r²SCAN run on amorphous InGaZnO4 of low density (5.53 g/cm³), O atom (bonded to 2 Ga and 1 Zn at 1.85 to 2.13 Å), defect-free, quenched sample 8 (remark: such values missed their lab check; a learned potential made the glass) finished: oxygen-17 quadrupolar coupling C_Q = 4.11 MHz, asymmetry η_Q of the quadrupole coupling tensor = 0.54